Q: What does r²SCAN give for Ta2RuRh [I4/mmm]?
A: The absorptive part of the interband relative permittivity at 3 eV is 24 and the absorptive part of the interband relative permittivity at 5 eV is 13.

Task: estimate the r²SCAN result for Ca8PtAg2 [C2/m].
Answer: absorptive part of the interband relative permittivity at 0.5 eV 70, absorptive part of the interband relative permittivity at 0.75 eV 40, absorptive part of the interband relative permittivity at 1 eV 23, absorptive part of the interband relative permittivity at 1.25 eV 16, absorptive part of the interband relative permittivity at 1.5 eV 13 and absorptive part of the interband relative permittivity at 2 eV 7.2

Task: estimate the r²SCAN result for La2RhAgZn4 [Amm2].
Answer: absorptive part of the interband relative permittivity at 0.5 eV 86, absorptive part of the interband relative permittivity at 0.75 eV 41, absorptive part of the interband relative permittivity at 1 eV 31, absorptive part of the interband relative permittivity at 1.25 eV 31, absorptive part of the interband relative permittivity at 1.5 eV 23 and absorptive part of the interband relative permittivity at 2 eV 21

Q: What does r²SCAN give for B2 IrSc [Pm-3m]?
A: The absorptive part of the interband relative permittivity at 0.5 eV is 98, the absorptive part of the interband relative permittivity at 0.75 eV is 78, the absorptive part of the interband relative permittivity at 1 eV is 74, the absorptive part of the interband relative permittivity at 1.25 eV is 41, the absorptive part of the interband relative permittivity at 1.5 eV is 25 and the absorptive part of the interband relative permittivity at 2 eV is 12.